ωB97X-D3(BJ) run on formation of Ni(C2H5)I(PF3)3 from Ni(PF3)3 and CH3CH2I by gas-phase oxidative addition finished: activation entropy at 298 K and 1 bar (from separated reactants, singlet path) = -185.9 J/(mol K), zero-point contribution to the activation enthalpy (from separated reactants, singlet path) = 0.5 kJ/mol
ωB97X-D3(BJ) run on the gas-phase oxidative addition MoCp2 + GeH4 → MoH(GeH3)Cp2 finished: activation entropy at 298 K and 1 bar (from separated reactants, triplet path) = -142.8 J/(mol K), zero-point contribution to the activation enthalpy (from separated reactants, triplet path) = 5.6 kJ/mol
ωB97X-D3(BJ) run on the gas-phase oxidative addition IrCp(CO) + HBr → IrHCpBr(CO) finished: activation entropy at 298 K and 1 bar (from separated reactants, triplet path) = -146.8 J/(mol K), zero-point contribution to the activation enthalpy (from separated reactants, triplet path) = 1.5 kJ/mol
ωB97X-D3(BJ) run on formation of PtO(CH2CHCH2)2 and N2 from Pt(CH2CHCH2)2 and N2O by gas-phase O-atom transfer finished: activation entropy at 298 K and 1 bar (from separated reactants, singlet path) = -114.2 J/(mol K), zero-point contribution to the activation enthalpy (from separated reactants, singlet path) = -7.7 kJ/mol
ωB97X-D3(BJ) run on the gas-phase ligand exchange PtH2(MeCp)(CH3) + BH3 → PtH3(MeCp) + BH2CH3 finished: activation entropy at 298 K and 1 bar (from separated reactants, singlet path) = -147.0 J/(mol K), zero-point contribution to the activation enthalpy (from separated reactants, singlet path) = 9.0 kJ/mol
ωB97X-D3(BJ) run on formation of Ir(CH2CHCH2)(NH2)2(CO)3 from Ir(CH2CHCH2)(CO)3 and N2H4 by gas-phase oxidative addition finished: activation entropy at 298 K and 1 bar (from separated reactants, singlet path) = -119.7 J/(mol K), zero-point contribution to the activation enthalpy (from separated reactants, singlet path) = -12.4 kJ/mol
PBE0-D3(BJ) run on gas-phase reaction SiF3(NMe2) → SiHF3 + MeN=CH2 (remark: not checked against measurements) finished: activation entropy at 298 K and 1 bar (one step) = 7 J/(mol K)
ωB97X-D3(BJ) run on protolytic elimination of HCl from SnCl3F + HF to form SnCl2F2 in the gas phase finished: activation entropy at 298 K and 1 bar (from separated reactants, singlet path) = -141.3 J/(mol K), zero-point contribution to the activation enthalpy (from separated reactants, singlet path) = -3.7 kJ/mol
ωB97X-D3(BJ) run on gas-phase silylation Ni(EtCp)2 + SiH4 → Ni(EtCp)(SiH3) + EtCpH, EtCpH: 1-ethylcyclopentadiene finished: activation entropy at 298 K and 1 bar (from separated reactants, triplet path) = -147.6 J/(mol K), zero-point contribution to the activation enthalpy (from separated reactants, triplet path) = -1.9 kJ/mol
ωB97X-D3(BJ) run on the gas-phase ligand exchange SiH(CH3)2(N(CH3)2) + BH3 → SiH2(CH3)(N(CH3)2) + BH2CH3 finished: activation entropy at 298 K and 1 bar (from separated reactants, singlet path) = -164.7 J/(mol K), zero-point contribution to the activation enthalpy (from separated reactants, singlet path) = 16.9 kJ/mol
ωB97X-D3(BJ) run on vapor-phase conversion of TaHBr4 and SiH4 into TaH2Br3 and SiH3Br by exchange of ligands finished: activation entropy at 298 K and 1 bar (from separated reactants, singlet path) = -148.5 J/(mol K), zero-point contribution to the activation enthalpy (from separated reactants, singlet path) = 7.1 kJ/mol
ωB97X-D3(BJ) run on the gas-phase protolysis Rh(CH3O)2F4 + CH3OH → Rh(CH3O)3F3 + HF finished: activation entropy at 298 K and 1 bar (from separated reactants, quartet path) = -134.8 J/(mol K), zero-point contribution to the activation enthalpy (from separated reactants, quartet path) = -3.5 kJ/mol
ωB97X-D3(BJ) run on protolytic elimination of HCl from AlHCl2 + H2 to form AlH2Cl in the gas phase finished: activation entropy at 298 K and 1 bar (from separated reactants, singlet path) = -107.5 J/(mol K), zero-point contribution to the activation enthalpy (from separated reactants, singlet path) = 7.9 kJ/mol
ωB97X-D3(BJ) run on gas-phase reaction MoCp2 + SiH(OSiH3)3 → MoH(Si(OSiH3)3)Cp2, second reactant: a molecular model of a hydride; surface modeled: silica (remark: spin-contaminated) finished: activation entropy at 298 K and 1 bar (from separated reactants, singlet path) = -178.8 J/(mol K), zero-point contribution to the activation enthalpy (from separated reactants, singlet path) = 3.0 kJ/mol